Simulation summary

WCl6 on Ir(111) precovered with 0.25 ML O in fcc sites, (2×2) cell, 0.98 intact molecules per nm²; r2SCAN+rVV10 (remark: partly dissociated, with a bond stretched by over 18%; at best metastable, as a reacted form is lower in r2SCAN+rVV10); shortest interfacial Cl-Ir bond, adsorbate Cl to substrate Ir 2.40 Å; largest change in W–Cl bond distance upon adsorption 0.471 Å